Computed values

Task: estimate the r²SCAN+rVV10 + transition-state theory with a kT/h prefactor result for a threefold-coordinated Si atom (C_3≡Si•) near the interface of SiO₂ on polar 4H-SiC faces (0.8 Å into the 4H-SiC from interface 1, the Si face, (0001), of 4H-SiC against SiO2, total charge 0, reaction: Si-H + H′2 → Si-H′ + HH′) (remark: one path at one site in one model; an end point may not be fully relaxed; the reactants have a lower arrangement; the same calculation in HSE06 missed its lab check).
Answer: log10 kf (kf in s⁻¹, ZPE-corrected) at 125 °C -19.7 and log10 kf (kf in s⁻¹, ZPE-corrected) at 400 °C -6.2